First-principles data

Crystal	Symmetry	Functional	Conduction-band effective mass [mₑ]
Nb<sub>2</sub>TmRb<sub>3</sub>O<sub>8</sub>	P-3m1	r2SCAN	1.10
YPbCsBr<sub>6</sub>	P312	r²SCAN+rVV10	2.70
Cu<sub>3</sub>K<sub>3</sub>As<sub>2</sub>	R-3m	r2SCAN	0.43
Ba2NdSbO6	Fm-3m	r2SCAN	0.40
Na2LaBiS4	P2/m	r²SCAN+rVV10	0.44
Nb<sub>4</sub>GaTe<sub>6</sub>Se<sub>2</sub>	Imm2	r²SCAN+rVV10	0.91
6H-CdI<sub>2</sub>	P3m1	r²SCAN+rVV10	0.56
Ga<sub>3</sub>NaFr<sub>2</sub>F<sub>12</sub>	R-3m	r2SCAN	0.49
TcBaLi<sub>3</sub>N<sub>3</sub>	R-3	r2SCAN	1.50
Ir<sub>2</sub>TiZrAs<sub>2</sub>	Pm	r2SCAN	0.21
MgCoTeO6	P312	r²SCAN+U	4.70
AuNdO<sub>3</sub>	Pbcm	r2SCAN	2.60
SnAgYS<sub>3</sub>	Pnma	r2SCAN	0.55
CsSbCl<sub>4</sub>	C2/m	r²SCAN+rVV10	1.70
Mg<sub>2</sub>RaH<sub>6</sub>	P4/mmm	r2SCAN	0.40
KNa2ScBr6	R3	r²SCAN+rVV10	23.00
PdFeKF<sub>6</sub>	P312	r²SCAN+U	22.00
HgAs	R-3m	r²SCAN+rVV10	0.17
CaGeP2	I-42d	r2SCAN	0.55
MgAg<sub>2</sub>F<sub>4</sub>	I4/mmm	r2SCAN	0.50
CuGaS<sub>2</sub>O<sub>8</sub>	C2/m	r2SCAN	0.55
AcSbOS<sub>2</sub>	P4/nmm	r²SCAN+rVV10	0.18
AlBa<sub>3</sub>N<sub>3</sub>	P2<sub>1</sub>/c	r2SCAN	1.70
RhBaCsF<sub>6</sub>	F-43m	r2SCAN	2.70
BaPuO2(TeO3)2	C2/m	r²SCAN+rVV10	6.10
BiBS<sub>3</sub>O<sub>12</sub>	C2/c	r2SCAN	5.00
Sc<sub>2</sub>SrO<sub>4</sub>	Pnma	r2SCAN	0.91
MnRb<sub>2</sub>Cl<sub>4</sub>	I4/mmm	r²SCAN+U+rVV10	5.40
FeLuRbO<sub>3</sub>	Cmcm	r²SCAN+U	0.57
C<sub>17</sub>H<sub>13</sub>FN<sub>2</sub>OS	P-1	r²SCAN+rVV10	2.80
NbBa<sub>3</sub>F<sub>10</sub>	Cmcm	r2SCAN	10.00
KCaSmBr6	P-31c	r²SCAN+rVV10	4.50